Crystal	Symmetry	Method	Remark	Energy relative to the Cm structure [meV/atom]
3C-SiC	F-43m	rSCAN	doubtful: it includes the strain energy of another functional's geometry	-815.9
ordered Ga0.5Al0.5	R-3m	DFT-LDA	doubtful: it includes the strain energy of another functional's geometry	-1.07
MgZnO2	P3m1	PBE+D3(BJ)	doubtful: it includes the strain energy of another functional's geometry	-1.27
Pb2ZrHfO6	P4mm	RPBE	doubtful: it includes the strain energy of another functional's geometry	8.51
ordered Si0.5Sn0.5	P6_3/mmc	PET-OMAD-S (machine-learned potential)	-	69.07
wurtzite Si0.5Ge0.5	-	r2SCAN meta-GGA	doubtful: it includes the strain energy of another functional's geometry	23.36
ilmenite-type ZnSiO3	R-3	MACE-MPA-0 (machine-learned potential)	-	-155.0
MgZn2O3	Imm2	DFT-LDA	doubtful: it includes the strain energy of another functional's geometry	-0.84